formula; space group; system; functional; remark; result
ordered LiAlS1.5Se0.5; C2; -; r²SCAN; -; energy of formation -1.4 eV per atom
KInI2; R3m; -; DD-r2SCANH; -; calculated band gap 3.9 eV
zincblende MgTe; -; uniaxial [001] strain of -2.4%; r²SCAN; -; "energy relative to the unstrained cell 1.246 meV/atom; uniaxial stress, positive in tension -0.500 GPa"
ordered TaTiGe0.5Si0.5; P4mm; -; SCAN; doubtful: it includes the strain energy of another functional's geometry; energy of formation -0.5 eV per atom